trirutile magnesium bismuthate by r2SCAN meta-GGA => density 7.81 g/cm³, atomisation energy per atom 3.98 eV/atom
cubic Lu₃AsS₃ (space group Pm-3m) by r²SCAN+rVV10 => bulk elastic modulus 87 GPa
tetragonal Rb₂ZnGeSe₄ (space group I-42m) by HSEsol => volume per atom 27.4 Å3/atom
rhombohedral Er₃Zn₄Si₄ (space group R-3m) by a learned potential, on a structure that the potential relaxed and DFT didn't => volume of the MLFF-optimized structure without DFT optimization 18.75 Å3/atom, formation energy from a machine-learning potential on its own relaxed structure without DFT relaxation -0.450 eV/atom, ML-potential decomposition energy (negative if stable, structure relaxed by the potential and not by DFT) 63 meV atom⁻¹
orthorhombic NaMo₃Se₃ (space group Pnma) by r²SCAN+rVV10 => bulk elastic modulus 43 GPa
monoclinic Ca₂Si₅N₈ (space group Cc) by HSE06 hybrid DFT => volume per atom 12.0 Å3/atom
orthorhombic Fe₂Cr₃O₁₂(010) (space group Pbcn) by r²SCAN+U+rVV10 (remark: perhaps lowered by a distortion) => surface energy per unit area 0.54 J m-2
trigonal TiNi₃Cu(0001) (space group P-3m1), no spin by r2SCAN meta-GGA => work function Φ 4.72 eV
CuZn2AlS4 (space group I-4) by HSE06 hybrid DFT => total magnetic moment per atom 0.00 μB per atom
monoclinic Ba₃(O₂)₇ (space group C2/m), face: (2 2 -1) by r²SCAN+rVV10 (remark: with most of the surface rearranged) => dominant facet family's share of the equilibrium crystal shape (ECS) area 57 %, elongation of the Wulff shape 1.03, equilibrium morphology sphericity 0.76
orthorhombic In₂Ga₄S₉ (space group Cmc2₁) by HSE06 hybrid DFT => computed energy gap 2.73 eV
rhombohedral MgZr₂N(10-14) (space group R-3m) by r2SCAN meta-GGA => work function Φ 3.69 eV
orthorhombic ordered Mg₀.₇₅Cd₀.₂₅VF₄(100) (space group Immm) by r²SCAN+U => ionization potential 4.53 eV
orthorhombic copper aluminium ditelluride (space group Pmc2₁) by r²SCAN+rVV10 => bulk elastic modulus 59 GPa
Ta17Zn5 (space group P2/m) by r²SCAN, harmonic => min ω_opt(Γ) (r2SCAN, < 0 if imaginary) 19 cm⁻¹, highest Γ-point phonon frequency without LO-TO splitting (r2SCAN) 205 cm⁻¹, r2SCAN frequency of the softest cell-doubling mode (imaginary shown as negative) 10 cm⁻¹, largest imaginary phonon frequency (r2SCAN, given as negative, 0 if none) 0 cm⁻¹, phonon cutoff frequency from r2SCAN 208 cm⁻¹, r2SCAN phonon frequency averaged over all modes 126 cm⁻¹
orthorhombic caesium tetrachlorogallate (space group Pnma) by r²SCAN+rVV10 => total magnetic moment per atom 0.00 μB per atom